{"formula": "amorphous form of Ga2O3", "case": "Ga atom (bonded to 5 O; 3.24 Å from the defect) at interstitial H (charge +1; as a hydroxyl; nearest metals Ga at 2.4 Å, Ga at 2.5 Å, Ga at 2.5 Å, Ga at 2.6 Å and Ga at 3.0 Å)", "xc": "r2SCAN", "remark": "such values missed their lab check; a learned potential made the glass", "C_Q(⁷¹Ga) [MHz]": 15.8, "quadrupolar asymmetry parameter ηQ": 0.42}
{"formula": "non-crystalline In–Ga–Zn oxide with [In]:[Ga]:[Zn] = 1:4:1", "case": "Ga atom (bonded to 5 O at 1.84 to 2.08 Å), defect-free quenched configuration #8", "xc": "LAK on r2SCAN geometries", "remark": "such values missed their lab check; a learned potential made the glass", "C_Q(⁷¹Ga) [MHz]": -17.4}
{"formula": "a-In-Ga-O (cation ratio In:Ga = 1:5)", "case": "Ga atom (bonded to 5 O; 3.76 Å from the defect) at an O vacancy holding one H (charge -1; as H on metal; the missing O was bonded to 3 Ga; nearest metals Ga at 1.7 Å, Ga at 1.8 Å, Ga at 2.2 Å, In at 3.2 Å and Ga at 3.4 Å)", "xc": "LAK on r2SCAN geometries", "remark": "such values missed their lab check; a learned potential made the glass; metals trap two of the electrons, and in HSE06 such forms are almost never as stable as charge +1", "C_Q(⁷¹Ga) [MHz]": -19.1}
{"formula": "a-Ga-Zn-O (cation ratio Ga:Zn = 1:1)", "case": "Ga atom (bonded to 4 O; 3.85 Å from the defect) at interstitial H (charge +1; as a hydroxyl; nearest metals Zn at 2.5 Å, Ga at 2.5 Å, Ga at 2.5 Å, Ga at 2.6 Å and Zn at 2.8 Å)", "xc": "LAK on r2SCAN geometries", "remark": "such values missed their lab check; a learned potential made the glass; includes a lasting rearrangement of the glass", "C_Q(⁷¹Ga) [MHz]": 11.7}